[r2SCAN meta-GGA] Ga2Ru3Mo (P-3m1): mean atomic volume = 13.9 A^3/atom
[r2SCAN meta-GGA] Co2Nb4C (Fd-3m): mean atomic volume = 14.2 A^3/atom
[r2SCAN+rVV10] Mn2Ba2SbAs3 (Imm2): mean atomic volume = 26.4 A^3/atom
[PBE0] LiMgBO3 (C2/c): mean atomic volume = 9.5 A^3/atom